With DFT (r2SCAN), we obtain for a (103) slab of Nb3 Ta2 Te4 (C2/m, no. 12) a work function φ of 4.04 eV. With DFT (r2SCAN), we obtain for a neutral missing Sr atom (VSr) in Ge4 N6 Sr11 (P4/nbm, no. 125) (Sr-rich) a formation enthalpy of 2.16 eV. With r2SCAN+U, we obtain for Ni4 O27 V9 (P-1, no. 2) a volume of 11.0 Å^3/atom. Calculations on the (113) surface of NiPt5GaAl (P4/mmm) with DFT (r2SCAN) yield a specific surface energy of 1.81 J m-2. With HSEsol, we obtain for Ba24 I29 Li1 Sb6 (Cm, no. 8) a bandgap calculated with spin–orbit coupling (SOC) of 0.67 eV, a volumetric mass density of 4.32 g/cm3 and an energy relative to competing phases of 40 meV atom⁻¹. Calculations on Ag6 Au5 B4 Pt19 (Pm, no. 6) with DFT (r2SCAN) yield a bulk modulus B0 of 200 GPa. Calculations on a Ni substitutional on Cu (NiCu) in Ag1 Cu2 P1 S4 (Pmn2_1, no. 31) with r2SCAN, against HSE06's band edges yield a donor ionization energy of 1.84 eV, an acceptor CTL w.r.t. VBM of 1.62 eV, a distance of the deepest charge transition level from the closer band edge of 0.80 eV, an E_peak of the acceptor emission of 1.42 eV and a classical barrier for nonradiative carrier capture of 2.45 eV. Calculations on Nb2 O6 Rh1 (P4_2/mnm, no. 136) with DFT (r2SCAN) yield a volume of 11.5 Å^3/atom. Calculations on As22 Sb1 Si24 Te1 V24 (Cm, no. 8) with DFT (r2SCAN) yield a magnetization M of 0.00 μB/atom. Calculations on Ge3 Li1 N5 Zn1 (P2_1, no. 4) with DFT (r2SCAN) yield a heat of formation of -0.36 eV/atom. Calculations on Hf3 Hg2 Mn1 (P4/nmm, no. 129) with DFT (r2SCAN) yield a maximum local moment m_max of 3.65 Bohr magnetons, a spontaneous magnetization of 0.00 T, a Fermi-level spin polarization magnitude of 0.00 % and a magnetic energy difference ΔE = E_other − EFM (lowest-energy other order) of -91 meV per magnetic atom. Calculations on ordered CuGa0.5Al0.5SeS (C2, no. 5) with r2SCAN+rVV10 yield a magnetization M of 0.00 μB/atom. Calculations on Fe3 O8 Rh1 Zn2 (Cm, no. 8) with r2SCAN+U yield a heat of formation of -1.57 eV/atom. With DFT (r2SCAN), we obtain for Li4SrO (Pmmm) a heat of formation of -0.91 eV/atom. With DFT (r2SCAN), we obtain for Co23OsPt8 (Amm2) a volume of 12.1 Å^3/atom. Calculations on a (001) slab of Al2 In2 Pd7 Pt1 (Pm, no. 6) with r2SCAN+rVV10 yield a specific surface energy of 1.78 J m-2. Calculations on TlV4Se4S4 (Cm) with DFT (r2SCAN) yield a volume of 24.5 Å^3/atom. Calculations on a (111) slab of As1 Ge1 Ti1 (P4/nmm, no. 129) with DFT (r2SCAN) yield a work function φ of 4.61 eV. Calculations on a (010) slab of Ba2 Ce1 O6 Pb1 (P2_1/c, no. 14) with DFT (r2SCAN) yield a specific surface energy of 0.97 J m-2. Calculations on Al1 Ba1 O6 Pb1 Ta1 (F-43m, no. 216) with DFT (r2SCAN) yield a magnetization M of 0.00 μB/atom. With r2SCAN+rVV10, we obtain for a (013) slab of Cd1 Se4 Y2 (Imma, no. 74) a specific surface energy of 0.63 J m-2. Calculations on ordered Hf0.75Ti0.25 (P-6m2, no. 187) with DFT (r2SCAN) yield a volume of 21.1 Å^3/atom. With DFT (r2SCAN), we obtain for Al1 Ca1 Ga1 Si1 (P3m1, no. 156) a magnetization M of 0.00 μB/atom. With DFT (r2SCAN), we obtain for a neutral missing Fe atom (VFe) in Al1 Fe3 Si2 (P4/mmm, no. 123) (Fe-rich) a formation enthalpy of 1.17 eV. Calculations on a (103) slab of defect chalcopyrite mercury thiogallate (I-4, no. 82) with r2SCAN+rVV10 yield a specific surface energy of 0.69 J m-2. With DFT (r2SCAN), we obtain for a (510) slab of Al5 As5 Be2 Te5 Zn3 (P222_1, no. 17) a specific surface energy of 0.58 J m-2. With DFT (r2SCAN), we obtain for Mg5Tc2N8 (Pm) a heat of formation of -0.62 eV/atom. With derived from a search for surface states (r2SCAN), we obtain for Al1 Cu1 S1 Se1 (I2_12_12_1, no. 24) (remark: may differ on a face or cut of like energy) a surface band gap as a percentage of the bulk gap at the semi-local level of 100 %. Calculations on calcium pyroantimonate (Imma, no. 74) with derived from the study of a defect (r2SCAN, against HSE06's band edges), and from the study of self-trapping (r2SCAN, with the carrier's self-interaction removed) yield an energy change on substituting a proton for a hole of -1.35 eV. With DFT (r2SCAN), we obtain for Al2 Re1 Si6 W8 (I4mm, no. 107) a bulk modulus B0 of 251 GPa. Calculations on Rb1 Rh1 S2 (R-3m, no. 166) with r2SCAN+rVV10 yield a shear modulus of elasticity of 41 GPa and a modulus of elasticity of 104 GPa. Calculations on gamma-silver(I) iodide with hybrid DFT (HSE06) yield a computed minimum direct band gap of 2.50 eV. Experimentally, it has a band gap of 2.8 eV (zincblende).